{"compound": "α-cristobalite SiO2(101) with 4.9 NH2 per nm²", "system": "reaction N-H* + BCl3 → N-BCl2* + HCl (first ligand exchange), 1.63 nm² cell", "method": "r2SCAN+rVV10", "remark": "not checked against measurements; the surface is metastable, as it has a lower form", "reactant Ead (negative for exothermic adsorption) [eV]": -1.60, "energy of reaction ΔEr (reactants and products both separated) [eV]": -0.59, "reaction energy ΔE at the best site sampled, with reactants and products at infinite separation [eV]": -0.67, "E(adsorbed products before desorption) − E(separated reactants) [eV]": -1.18, "desorption energy of the gas-phase product [eV]": 0.59}
{"compound": "rearranged bare C54-TiSi2(001) carrying 15.3 adsorbed N per nm²", "system": "reaction NH3(g) → N(surface) + 3/2 H2(g), A = 1.57 nm² per surface cell", "method": "r2SCAN+rVV10", "remark": "not checked against measurements; a rebuilt layer, which a real surface needn't reach", "average reaction energy from zero to this coverage [eV]": -0.73}